First-principles data

- bare β-Si3N4(0001), surface N atom (bonded to 2 Si, and to C of the adsorbate; 0.2 Å below the adsorbate-free surface's top heavy atom) beside reacted octafluorocyclobutane (split into C4F5 (on N and Si) and 3 × F (on Si)), coverage 0.67 per nm²: r²SCAN ΔSCF on r²SCAN+rVV10 geometries (remark: its lab check passed, but had no case like this; the surface is metastable, as it has a lower form; other products may be lower) N 1s BE (vs. E<sub>vac</sub> of the adsorbate-free surface, one-point calibration to experiment) 404.12 eV, XPS chemical shift of N 1s from the substrate component 1.49 eV, N 1s initial-state shift vs. the substrate line 1.22 eV, final-state contribution to the N 1s core-level shift relative to the substrate peak 0.27 eV
- Si(100)-(2×1) slab with one OH at the same end of every dimer in a row and one H at the opposite end, N atom (bonded to 2 C and Hf; one of 4 alike) of intact adsorbed Hf(NEtMe)4, at a coverage of 0.42/nm²: HSE06 ΔSCF on r²SCAN+rVV10 geometries (remark: its lab check passed, but had no case like this; the surface is metastable, as it has a lower form; at best metastable, as a reacted form is lower) N 1s BE (vs. E<sub>vac</sub> of the adsorbate-free surface, one-point calibration to experiment) 402.37 eV
- aminated monoclinic HfO2(001), with 3.8 bridging NH2 and 3.8 bridging OH per nm², surface N atom (bonded to 2 H and Hf, and to Hf of the adsorbate; donating an H bond to O; 0.6 Å above the adsorbate-free surface's top heavy atom) beside reacted Hf(NMe2)4 (turned into C8H25HfN4 (with H from the slab, on N and O)), coverage 0.95 per nm²: HSE06 ΔSCF on r²SCAN+rVV10 geometries (remark: its lab check passed, but had no case like this; the surface is metastable, as it has a lower form; other products may be lower) N 1s BE (vs. E<sub>vac</sub> of the adsorbate-free surface, one-point calibration to experiment) 402.17 eV
- wurtzite ZnO(10-10) fluorinated to 11.9 F/nm², N atom (bonded to 2 H and C, and to Zn of the surface; donating an H bond to F) of intact adsorbed aniline, at a coverage of 0.75/nm²: PBEsol ΔSCF on r²SCAN+rVV10 geometries (remark: its lab check passed, but had no case like this; the surface is metastable, as it has a lower form; a bond of the surface opens) N 1s BE (vs. E<sub>vac</sub> of the adsorbate-free surface, one-point calibration to experiment) 407.03 eV